Calculated properties

When HgPdTl$_{2}$Cl$_{6}$ (#12) is calculated with HSE06 hybrid DFT, the calculated bandgap energy is 2.82 eV.